First-principles data

the gas-phase dissociative ionization e⁻ + Ru(CO)2(tBu-dad) → Ru(CO)2 + tBu-dad⁺ + 2 e⁻ (tBu-dad: 1,4-di-tert-butyl-1,4-diazabutadiene) was studied in r2SCAN-D4//ωB97X-D3(BJ) (remark: not checked against measurements; a ground state's spin is unsure), where its 0 K thermochemical limit for the reaction equals 11.06 eV. Within B2GP-PLYP-D3(BJ)//ωB97X-D3(BJ), the gas-phase dissociative electron attachment e⁻ + CrO2(OH)(OiPr) → CrO(OH)(OiPr) + O⁻ (remark: not checked against measurements; the double hybrid and the other functionals disagree; spin-contaminated) is found to have a 0 K thermochemical limit for the reaction of 4.81 eV. Within B2GP-PLYP-D3(BJ)//ωB97X-D3(BJ), the gas-phase dissociative electron attachment e⁻ + SePh2 → SePh + Ph⁻ (remark: not checked against measurements) is found to have a 0 K thermochemical limit for the reaction of 2.11 eV. Within ωB97M-V//ωB97X-D3(BJ), the gas-phase dissociative ionization e⁻ + As(NMe2) → As + NMe2⁺ (rearranged) + 2 e⁻ (remark: not checked against measurements; a ground state's spin is unsure) is found to have a 0 K thermochemical limit for the reaction of 7.95 eV. Within ωB97M-V//ωB97X-D3(BJ), the gas-phase ion-pair formation e⁻ + ScCp2Br → ScCp2⁺ + Br⁻ + e⁻ (remark: not checked against measurements) is found to have a 0 K thermochemical limit for the reaction of 6.22 eV. the gas-phase dissociative electron attachment e⁻ + TeH(OtBu) → TeH + OtBu⁻ was studied in PBE0-D3(BJ)//ωB97X-D3(BJ) (remark: not checked against measurements), where its 0 K thermochemical limit for the reaction equals 0.32 eV. Mg(OH)⁻ formation by DEA to gaseous Mg(OH)(acac), with acac as the neutral co-fragment (acac: acetylacetonato) was studied in r2SCAN-D4//ωB97X-D3(BJ) (remark: not checked against measurements), where its 0 K thermochemical limit for the reaction equals 4.03 eV. Within B2GP-PLYP-D3(BJ)//ωB97X-D3(BJ), the gas-phase ion-pair formation e⁻ + SiCl3(hfac) → SiCl3⁺ + hfac⁻ + e⁻ (hfac: hexafluoroacetylacetonato) (remark: not checked against measurements) is found to have a 0 K thermochemical limit for the reaction of 8.03 eV.